Simulation summary

Q: What does r²SCAN on HSE06 geometries give for vanadium (V, which isn't a vacancy) on Si's site in beta-Si3N4 in P63/m (charge -1, spin 1, about Cs symmetry, nucleus: V with 4 N at 1.88 to 1.94 Å, part of the defect and with the most spin) (remark: not checked against measurements)?
A: The vanadium-51 quadrupolar coupling CQ is 2.01 MHz.

Task: estimate the DD-RSH-CAM result for Au on Hf's site in HfSiO4 in I41/amd.
Answer: nearest-neighbor Au-O distance (charge state +3) 1.89 Å, off-center distance of the Au dopant, charge state +3 0.47 Å, nearest-neighbor Au-O distance (charge state +2) 1.99 Å, off-center distance of the Au dopant, charge state +2 0.47 Å, nearest-neighbor Au-O distance (charge state 0) 1.99 Å and off-center distance of the Au dopant, charge state 0 0.37 Å

Q: What does r2SCAN give for vacancy-mediated Ir diffusion in molybdenum hemicarbide in Pbcn (on the Mo site, paired with a V_Mo, axes a < c < b)?
A: The net atomic charge of Ir from Bader analysis, lowest-energy state is -0.23 e, the magnetic moment of Ir in the lowest-energy state is 0 μ_B, the defect relaxation volume in the ground state is -5.4 Å^3 and the closest Ir-C contact in the lowest-energy structure is 2.06 Å.

Task: estimate the r2SCAN result for a P interstitial defect (P_i) in tantalum monocarbide in Fm-3m (most stable, P replaces an C atom and kicks it out, 1 C around P, host C displaced off lattice sites, μ_P from PH3 decomposing to give off H2) (remark: not checked against measurements; the small cell strains the interstitial, raising its energy).
Answer: E_sol (no ZPE) 7.17 eV and E_sol (with ZPE) 7.01 eV

Q: What does DD-RSH-CAM give for Gd on Ga's site in α-Ga2O3 in R-3c (remark: this charge state isn't settled)?
A: The nearest-neighbor Gd-O distance (charge state +2) is 2.08 Å and the off-center distance of the Gd dopant, charge state +2 is 0.55 Å.

Task: estimate the r²SCAN ΔSCF on r²SCAN+rVV10 geometries result for a C atom (in a molecule with no bond to the surface; bonded to 3 H and C; one of 3 alike) of intact adsorbed Sb(OEt)3 on hydroxylated α-cristobalite SiO2(101) (single silanols, 4.9 OH/nm²) (θ = 0.61 nm⁻²) (remark: its lab check passed, but had no case like this; less sure, as electrons probably drifted into a level that the hole pulls down).
Answer: C 1s BE (vs. E_vac of the adsorbate-free surface, one-point calibration to experiment) 290.45 eV

Q: What does r2SCAN give for ZrO2 in the polar orthorhombic Pca2_1 phase ((101) film, in-plane biaxial strain 0%, best (lowest) unconstrained path found for reversing P in 32 f.u.) (remark: not checked against measurements; its saddle is one of uniform reversal)?
A: The polarisation switching barrier is 42.0 meV per formula unit.

Q: What does RPBE give for Zn segregated to the coincidence interface between Mo(110) and body-centered cubic Ta(110) (solute coverage 1 atom per 0.63 nm², 9:8 coincidence cell, 19.5° rotation, Ta strained 1.1% and 1.1%) (remark: the same calculation in r2SCAN missed its lab check; an idealized interface, with no sites tried inside the Ta; an atom of the conductor has entered the other material)?
A: The effect of solute on work of separation, per solute atom, Rice-Wang (positive = cohesion-enhancing, negative = embrittling), Ta-side fracture surface carrying the solute is -1.58 eV.

Task: estimate the ωB97M-V/SMD//B3LYP-D4 result for the intermediate in the aqueous cleavage of the B-O bond of B(OH)2-OSi(OH)3 (a cluster model of borosilicate glass) by OH⁻ (no further explicit waters, etchant at 1 mol/L, associative path; at this point: adduct).
Answer: bond order (Wiberg) of the B–O linkage to the departing fragment 0.72, partial charge on the central B from IAO population analysis 0.89 e and charge of the departing O atom in the intrinsic atomic orbital basis -0.95 e

Task: estimate the ωB97X-D3(BJ) result for the transition state of the gas-phase addition Nb((CH3)3CN)(N(CH3)2)3 + CH3OH → Nb((CH3)3CNH)(N(CH3)2)3(CH3O) (via the spin-singlet route).
Answer: bond-breaking H···O distance 1.23 Å, MBO of the breaking H–O bond 0.46, d(Nb–O) of the forming bond 2.35 Å, Mayer bond order between the bond-forming Nb and O atoms 0.48, d(H–N) of the forming bond 1.28 Å and Mayer bond order between the bond-forming H and N atoms 0.39

Q: What does optB88-vdW//rev-vdW-DF2 give for the elementary step Pt(CH2CHCH2)2* + O* → Pt(CH2CHCH2)(CH2CHCH)* + OH* on Pt(111) (remark: the same calculation in rev-vdW-DF2 missed its lab check)?
A: The barrier height from the separately adsorbed reactants is 1.33 eV.

Task: estimate the harmonic transition-state theory on RPBE//rev-vdW-DF2 result for the reaction Ir(hfac)(CO)2* → Ir(hfac)(CO)* + CO* on Ir(211) precovered with 7.7 O per nm² (1.82 nm² cell, hfac: hexafluoroacetylacetonate) (remark: the barrier may be far too high, as the path may not begin at the reactant's lowest pose; may be too fast, as any rise to the separated fragments isn't counted; the reactant is unbound in this method, so this means little).
Answer: log10 of the forward rate coefficient in s⁻¹ at 200 °C 1.6, log10 of the forward rate coefficient in s⁻¹ at 300 °C 3.7 and log10 of the forward rate coefficient in s⁻¹ at 400 °C 5.1